First-principles data

Compound & Symmetry & System & Functional & Theoretical min. direct gap [eV] \\
\hline
ordered Mg$_{0.4}$Cd$_{0.6}$Se$_{0.2}$Te$_{0.8}$ & Cm, monoclinic & cell parameters taken from Mg$_2$Zn$_3$SeTe$_4$ & PBE & 0.763 \\
Ta$_2$SbVO$_{10}$ & Pm, monoclinic & at 5 GPa & PBE & 1.282 \\
YInGa2Al2N6 & Cm & - & HSE06@PBE & 2.851 \\
LaScAl$_2$O$_6$ & I$\bar{4}$2m, tetragonal & at 1.5 GPa & HSE06+D3(BJ) & 4.661 \\